DFT results

Within r²SCAN, tetragonal Sc4MgZn5 (space group P4/mmm) is found to have a bulk modulus B_0 of 76 GPa.